Calculated properties

compound; space group; system; method; remark; result
CN on the Si-terminated (111) surface of CoSi2; -; -; optB88-vdW//rev-vdW-DF2; the same calculation in rev-vdW-DF2 missed its lab check; ΔEf (vs. CH4(g), NH3(g), H2(g)) 2.43 eV
monoclinic HfO2; P21/c; interstitial Ni, charge -1, spin 1/2, about C1 symmetry, nucleus: Hf with 7 O at 2.10 to 2.26 Å and 1 Ni at 2.71 Å, 2.71 Å from the atom with the most spin; DD-PBE0 on HSE06 geometries; "hardly checked against measurements for such a metal; this charge is never the stable one; the orbital term is left out, and may be large; the isotropic part lacks core polarization"; "¹⁷⁷Hf isotropic hyperfine parameter a_iso -9.12 MHz; ¹⁷⁷Hf dipolar HFC A_dip (A∥ = A_iso + 2A_dip) 0.59 MHz"
fluorine interstitial defect in amorphous In-Ga-Zn oxide of metal composition In:Ga:Zn = 2:2:1; -; at a site where it rests at charge -1 as a fluoride ion, with F bonded to Zn at 1.99 Å, In at 2.20 Å, In at 2.41 Å, Fermi level at the conduction band minimum, against ½F2; DD-PBE0; "a learned potential made the glass; not checked against measurements; one site in one model"; formation energy in charge state -1 -3.26 eV
wurtzite AlN(0001) capacitor with shorted VN(001) electrodes; -; 8 cation planes thick, rock-salt VN strained to fit the film, abrupt single-domain model; RPBE on r2SCAN+rVV10 geometries; "the same calculation in HSE06 missed its lab check; the electrode is strained by up to 7.3%; an electrode reconstructed; sensitive to spin"; "conduction-band offset from the electrode Fermi level (P away from the interface) 1.70 eV; EC − EF at the interface that the polarisation points towards 1.81 eV; hole SBH at the interface on the tail side of the polarization vector 2.64 eV; hole barrier height for polarization directed toward the interface 2.53 eV"
the aqueous cleavage of the Ge-Si bond of GeH2(SiH3)-SiH3 (a cluster model of SiGe) by acid hydrolysis with H3O⁺; -; 3 further explicit waters, etchant at 1 mol/L, direct path with no adduct; ωB97M-V/SMD//B3LYP-D4; "this method missed its lab check; ωB97M-V's barriers for Ge and SiGe are far above those from measured etch rates"; "ΔG‡ component at 25 °C from the electronic energy in vacuum 135.1 kJ mol⁻¹; ΔΔG‡_solv (continuum model, 25 °C) 17.8 kJ mol⁻¹; ΔZPE term of the free-energy barrier ΔG‡ at 25 °C -2.3 kJ mol⁻¹; ΔH_therm contribution to ΔG‡(25 °C) -1.5 kJ mol⁻¹; −TΔ‡S (25 °C) 55.8 kJ mol⁻¹"
scission of surface-bound Al(CH3)Cl2 into surface-bound AlCl2 and CH3 on Rh(211); -; -; optB88-vdW//rev-vdW-DF2; this method puts whole depositions too far uphill; ΔrE for separately adsorbed species -0.46 eV
RuCp2 adsorbed on bare rutile SnO2(110); -; coverage 0.78 per nm², intact; HSE06-D3//r2SCAN+rVV10; "not checked against measurements; depends on the slab's thickness"; E_ads (negative for stable adsorption) -1.29 eV
gaseous TaH2F⁻; -; quartet, anion of: fluorodihydridotantalum; ωB97X-D3(BJ); a ground state's spin is unsure; zero-point energy 0.293 eV
isolated system of one neutral scandium atom and one neutral lead atom; -; lowest electronic state found, relative to the separate atoms; scalar-relativistic PBE0; "not checked against measurements; lacks spin-orbit coupling, which matters here"; "pair interaction energy at an interatomic distance of 1.6 Å 18.47 eV; pair interaction energy at an interatomic distance of 1.8 Å 7.784 eV; pair interaction energy at an interatomic distance of 2 Å 2.763 eV; pair interaction energy at an interatomic distance of 2.2 Å 0.469 eV; pair interaction energy at an interatomic distance of 2.4 Å -0.829 eV; pair interaction energy at an interatomic distance of 2.6 Å -1.466 eV"
amorphous SiO2 film surface with an areal OH density of 4.1/nm²; -; "reaction [C7H17NO2Si]H* + Ru(EtCp)2 → [C7H17NO2Si]Ru(EtCp)* + EtCpH (Ru(EtCp)2 = bis(ethylcyclopentadienyl)ruthenium) at a full inhibitor layer of (3-aminopropyl)triethoxysilane (bound by APTES + H* → SiC7H18NO2* + C2H6O; 1.4 per nm²), 1.45 nm² cell"; r2SCAN+rVV10; "not checked against measurements; an unconfirmed saddle; one patch of a glass that a learned potential made; the slab has a lower form"; "ETS − E(separated reactants) 1.71 eV; ΔE‡ (from the adsorbed state) 2.58 eV"
substitutional nitrogen impurity (N_O) in an amorphous oxide of Ga and Zn in the atomic ratio 2:1; -; at an O site originally bonded to Ga at 1.87 Å, Ga at 1.90 Å, Ga at 1.94 Å, Fermi level at the conduction band minimum, against ½N2 and ½O2; HISS; "a learned potential made the glass; not checked against measurements, and a related check on crystals missed; a single hole may be bound too weakly; one site in one model"; formation energy in charge state 0 4.41 eV
isolated system of one neutral lithium atom and one neutral lead atom; -; lowest electronic state found, relative to the separate atoms; scalar-relativistic LDA; "not checked against measurements; lacks spin-orbit coupling, which matters here"; "pair interaction energy at an interatomic distance of 1.3 Å 12.00 eV; pair interaction energy at an interatomic distance of 1.4 Å 8.091 eV; pair interaction energy at an interatomic distance of 1.5 Å 5.424 eV; pair interaction energy at an interatomic distance of 1.6 Å 3.445 eV; pair interaction energy at an interatomic distance of 1.8 Å 0.768 eV; pair interaction energy at an interatomic distance of 2 Å -0.627 eV"